Simulation summary

At the r²SCAN+rVV10//rev-vdW-DF2 level, the reaction cyclo[C(CH2CH3)CH2CHCHCHCH]* → PhEt* + H* on Ru(10-15) (PhEt: ethylbenzene) (remark: the same calculation in rev-vdW-DF2 missed its lab check) shows a reaction barrier measured from the adsorbed reactant of 0.52 eV.

At the r²SCAN+rVV10 level, a shorted capacitor of wurtzite Al0.75Sc0.25N (0001) between B-ended ZrB2(0001) electrodes (8 cation planes thick, ordered alloy with zigzag chains of the rarer cation, AlB2-type ZrB2 strained to fit the film, abrupt single-domain model) (remark: this method missed its lab check; includes any change in the interface's bonding) shows a Δφ_Bn on switching P from pointing toward the electrode to pointing away from it of -1.18 eV, a ferroelectric modulation of the electron barrier height after scaling to a thick film (polarisation away from minus towards the electrode) of -1.11 eV and a λ_eff of -0.042 Å.

At the r²SCAN+rVV10//rev-vdW-DF2 level, the reaction Al(iPr-amd)(CH3)2* → Al(CH3)2* + iPr-amd* on Al-terminated θ-CuAl2(001) (iPr-amd: N,N'-diisopropylacetamidinate) (remark: this method puts whole depositions too far uphill) shows an energy change of the surface reaction, each species adsorbed on its own of -0.11 eV.

According to DFT-r2SCAN, tungsten carbide in P-6m2 (WC-type crystal, [-12-10] shear loading on (10-10), cell otherwise free to relax) has an interatomic distance of the most elongated W-C neighbor pair at 0% applied shear strain of 2.199 Å, an interatomic distance of the most elongated W-C neighbor pair at 1.4% applied shear strain of 2.204 Å, an interatomic distance of the most elongated W-C neighbor pair at 3.5% applied shear strain of 2.212 Å, an interatomic distance of the most elongated W-C neighbor pair at 7% applied shear strain of 2.226 Å, an interatomic distance of the most elongated W-C neighbor pair at 10.5% applied shear strain of 2.241 Å and an interatomic distance of the most elongated W-C neighbor pair at 14% applied shear strain of 2.255 Å.

According to r²SCAN ΔSCF on r²SCAN+rVV10 geometries, an N atom (bonded to N, and to Si and Ti of the surface) of intact adsorbed N2O on clean (001) face of TiSi2 in the C54 structure (coverage 0.64 × 10¹⁴ cm⁻²) (remark: not checked against measurements; the thin slab distorts; the surface is metastable, as it has a lower form; at best metastable, as a reacted form is lower) has a ΔBE(N 1s) relative to N-bonded N in N2O gas, after adding the adsorbate-free surface work function Φ of -7.38 eV, an initial-state contribution to the N 1s core-level shift relative to N bonded to N in gas-phase N2O (work function of the adsorbate-free surface added) of -2.38 eV and a final-state contribution to the N 1s core-level shift relative to N bonded to N in gas-phase N2O after adding the work function of the adsorbate-free surface of -5.00 eV.

At the r²SCAN+rVV10 level, a free-standing (001) film of 6 cation layers cut from tetragonal (P42/nmc) HfO2 (indexed on a 3.6 × 3.6 × 5.2 Å cell, bare) (remark: not checked against measurements) shows an in-plane surface stress τ in the direction of the 5.04 Å cell vector (positive in tension) of 1.98 N/m, a surface stress f_⊥ (perpendicular to the 5.04 Å cell edge, positive for tension) of 1.98 N/m and a magnitude of the shear component of the surface stress along the 5.04 Å axis of 6.07 N/m.

According to r²SCAN+rVV10, a full inhibitor layer of methanethiol (bound by MeSH → CH3S* + ½ H2) on TiN(100) (clean surface) (1.78 nm² supercell, coverage of 6.2 molecules/nm²) (remark: its electronic state is in doubt) has a work function Φ of 3.61 eV.

According to DFT-r2SCAN, interstitial H at the Lomer edge dislocation in Ge in Fd-3m (Burgers vector 1/2⟨110⟩, line along ⟨110⟩, glide plane (001), core structure: 5/7 ring, one defect per 16.1 Å of line) (remark: this method missed its lab check in Si; the clean dislocation would itself be charged; the crystal between the cell's cores is strongly sheared) has a defect–dislocation binding energy (>0 attractive), Fermi level 12% up the band gap, core charge 0, bulk charge +1 of 0.71 eV.

According to DFT-r2SCAN, polar orthorhombic (Pca21) Hf0.5Zr0.5O2 with Sc on 6.25% of the cation sites, compensating vacancies on 1.56% of the O sites and uncompensated vacancies on 1.56% of the O sites (stress-free, one quasi-random Hf15Zr15Sc2O62 cell, uniform polarization reversal through the tetragonal structure) (remark: the same calculation in r2SCAN+rVV10 missed its lab check; real films switch at far lower fields) has a theoretical intrinsic coercivity from the steepest slope of the polarization-reversal path, forward of 12.2 MV/cm and an intrinsic coercive field from the maximum slope of the switching path, backward of 10.3 MV/cm.

At the r²SCAN + SOC level, C14 HfAl2 in P63/mmc (r2SCAN structure) shows a v_F (Fermi-surface average) of 3.56 ×10⁵ m/s.

According to optB88-vdW on rev-vdW-DF2 geometries, an ordered monolayer of the amine C4H11N (R-NH2 → RNH2*, R = butyl) on bare W(110) surface (remark: not checked against measurements; a small difference, which magnifies errors) has a ΔE per added molecule (3.54 → 4.04 molecules/nm², ΔE < 0 favorable) of -0.9 eV and a ΔE per added molecule (4.04 → 4.72 molecules/nm², ΔE < 0 favorable) of -1.3 eV.

At the ωB97M-V//ωB97X-D3(BJ) level, gas-phase bond cleavage in NbCl5(CO)⁻ yielding NbCl4(CO) + Cl⁻ (remark: not checked against measurements) shows a 0 K dissociation energy of 2.58 eV.

According to ωB97X-D3(BJ), gaseous BaH⁻ (singlet, anion of: barium monohydride) has an interatomic distance d(Ba-H) of 2.342 Å.

According to LAK on r²SCAN geometries, a Ga atom (bonded to 4 O; 3.05 Å from the defect) at an O vacancy (charge +2; the missing O was bonded to 1 In, 1 Ga and 2 Zn; nearest metals In at 2.3 Å, Zn at 2.4 Å, Zn at 2.5 Å, Ga at 3.1 Å and Zn at 3.2 Å) in amorphous In-Ga-Zn oxide (In:Ga:Zn = 4:1:1) (remark: such values missed their lab check; a learned potential made the glass; includes a lasting rearrangement of the glass) has a gallium-71 quadrupolar coupling C_Q of 11.6 MHz.

At the DFT-r2SCAN level, the N interstitial in monoclinic zirconia in P21/c (charge state -1, 3-fold coordinated O site, C1 symmetry) (remark: the structure may be metastable in r2SCAN) shows a bond length r(N–O) in the defect centre of 1.488 Å and a net spin magnetic moment of 0 μ_B.

At the DFT (LDA) level, polar orthorhombic (Pca21) HfO2 with La on 6.25% of the cation sites and compensating vacancies on 1.56% of the O sites ((111) film at -3% biaxial strain, one quasi-random Hf30La2O63 cell) (remark: not checked against measurements) shows a mean static dielectric constant at fixed strain of 22.7, a static relative permittivity ε_r along the film normal at constant strain of 24.5, a direction-averaged optical permittivity of 5.14, an ε_11^S (static, a = long axis) of 19.6, a static dielectric tensor component ε_22 at constant strain of 23.1 and a static relative permittivity ε_r along the polar c-axis at constant strain of 25.3.

According to rev-vdW-DF2, dissociation of adsorbed cyclo[C(CHCH2)CHCHCHCH] into cyclo[C(CCH2)CHCHCHCH]* and H* on Al/Ir-terminated IrAl(110) (remark: not checked against measurements) has an energy change of the surface reaction, each species adsorbed on its own of 0.42 eV.

According to DFT-r2SCAN, an interstitial Sb solute atom in organically modified silicate glass (SiCOH) with two methyl groups to every three Si (charge state +1, E_F at midgap, averaged over the lowest-energy site of each cell) (remark: not checked against measurements; the glass is a bond-switching model) has a solution energy with respect to elemental bulk Sb of 2.79 eV and a formation energy with μ_Sb set to the energy of an isolated Sb atom of 0.25 eV.

At the DFT-r2SCAN level, bromine replacing oxygen at the prismatic stacking fault on the (11-20) plane in zinc oxide in P63mc (R = 1/2[1-101], q = +1) (remark: not checked against measurements) shows an E_seg at the site nearest the fault plane, negative for binding of -0.453 eV.

At the DFT-r2SCAN level, a Zn atom (bonded to 4 O at 1.89 to 2.09 Å) in amorphous Ga-Zn oxide (Ga:Zn = 1:2) (defect-free, quenched sample 2) (remark: such values missed their lab check; a learned potential made the glass) shows a ⁶⁷Zn quadrupolar coupling constant C_Q of -25.7 MHz and a quadrupolar asymmetry parameter η_Q of 0.89.

According to RPBE-D3//r²SCAN+rVV10, BF3 on Si-CH3-terminated α-cristobalite SiO2(101) (4.9 Si-CH3 per nm²) (molecularly adsorbed at 0.61 per nm²) (remark: not checked against measurements) has an adsorption energy, negative when adsorption is favourable of -0.12 eV.

According to HSE06 on r²SCAN geometries, an O atom (bonded to 1 In, 1 Ga and 2 Zn; 3.39 Å from the defect) at an O vacancy holding one H (charge +1; as H on metal; the missing O was bonded to 2 In and 2 Zn; nearest metals Zn at 1.8 Å, Zn at 1.9 Å, In at 2.2 Å, In at 2.6 Å and Ga at 3.4 Å) in amorphous oxide with a metal composition of In:Ga:Zn = 2:1:2 (remark: such values missed their lab check; a learned potential made the glass) has a ¹⁷O C_Q of 1.50 MHz.

According to DFT-HSE06, Al-site Zn in α-alumina (charge +1, spin 1, about C3 symmetry, nucleus: O with 3 Al at 1.90 to 1.99 Å and 1 Zn at 2.08 Å, with the most spin, mean of 3 alike) has a principal component of A(¹⁷O) with the smallest absolute value of 13.1 MHz, a ¹⁷O HFC principal value A_ii (second largest in magnitude) of 13.9 MHz, a ¹⁷O principal hyperfine coupling constant (largest in magnitude) of -74.4 MHz and an A_iso^core(¹⁷O) of 24.9 MHz.

At the transition-state theory on RPBE with r²SCAN+rVV10's prefactor level, Au(111) with a single Au adatom (remark: the same calculation in r2SCAN+rVV10 missed its lab check on barriers; only a scale, as the barrier is under 3 kT) shows an adatom hop rate per path along the easy diffusion direction at 250 °C of 1.1e+11 s⁻¹ and an adatom hop rate per path along the easy diffusion direction at 400 °C of 1.9e+11 s⁻¹.